{"formula": "step Rh(acac)(CO)2* → Rh(CH3C(O)CHC(CH2)O)(CO)2* + H* on the (211) surface of rhodium precovered with 5.6 Al atoms per square nanometre", "case": "1.78 nm² cell, acac: acetylacetonate", "xc": "RPBE//rev-vdW-DF2", "remark": "it may split as it lands", "forward activation barrier from the adsorbed reactant [eV]": 1.40}
{"formula": "H2_ads → 2 H_ads on Mo(321) (C6H6 precoverage = 1.8 nm⁻²)", "case": "periodic surface cell of 1.67 square nanometres", "xc": "r2SCAN+rVV10//rev-vdW-DF2", "remark": "the same calculation in rev-vdW-DF2 missed its lab check on clean surfaces' barriers; it may split as it lands", "forward activation barrier from the adsorbed reactant [eV]": 0.00}
{"formula": "NH3* → NH2* + H* on Ru(10-15) precovered with 8.9 NH/nm²", "case": "periodic surface cell of 1.35 square nanometres", "xc": "r2SCAN+rVV10//rev-vdW-DF2", "remark": "the same calculation in rev-vdW-DF2 missed its lab check on clean surfaces' barriers", "forward activation barrier from the adsorbed reactant [eV]": 1.35, "reverse activation barrier from the separately adsorbed products [eV]": 1.68, "saddle-point energy with respect to the gaseous reactant [eV]": 0.31, "transition-state destabilisation relative to the clean surface, both energies referenced to the gas (positive = less stable) [eV]": 0.93}